## Bi4InS7 (Cm), (001) surface
learned potential, on a structure that it relaxed and DFT didn't results
oxygen adsorption energy predicted by a machine-learning interatomic potential on a structure optimised by the potential rather than by DFT: 0.56 eV

## (013) Pr₃Au₅In surface (Pmn2₁, orthorhombic), slab: large
learned potential, on a structure that it relaxed and DFT didn't results
oxygen adsorption energy predicted by a machine-learning interatomic potential on a structure optimised by the potential rather than by DFT: -2.01 eV

## (111) Mn₂Co₂₁B₆ surface (Fm-3m, cubic), slab: large
learned potential, on a structure that it relaxed and DFT didn't results
oxygen adsorption energy predicted by a machine-learning interatomic potential on a structure optimised by the potential rather than by DFT: -0.76 eV

## (110) bcc Fe surface (Im-3m, cubic), slab: large
learned potential, on a structure that it relaxed and DFT didn't results
oxygen adsorption energy predicted by a machine-learning interatomic potential on a structure optimised by the potential rather than by DFT: -0.803 eV

## (2-1-13) Fe₈Ga surface (R-3, rhombohedral), slab: large
learned potential, on a structure that it relaxed and DFT didn't results
oxygen adsorption energy predicted by a machine-learning interatomic potential on a structure optimised by the potential rather than by DFT: -0.88 eV

## (02-21) Rh₄GaGe₃ surface (R3, rhombohedral)
learned potential, on a structure that it relaxed and DFT didn't results
oxygen adsorption energy predicted by a machine-learning interatomic potential on a structure optimised by the potential rather than by DFT: 0.31 eV
MLIP adsorption energy of OH at the MLIP-relaxed geometry, without DFT relaxation: -0.28 eV
MLIP adsorption energy of O relative to that of OH (MLIP-relaxed structure, no DFT relaxation): 0.59 eV

## (001) Mn₂RhSn₃ surface (Cmmm, orthorhombic), slab: large
learned potential, on a structure that it relaxed and DFT didn't results
oxygen adsorption energy predicted by a machine-learning interatomic potential on a structure optimised by the potential rather than by DFT: -0.03 eV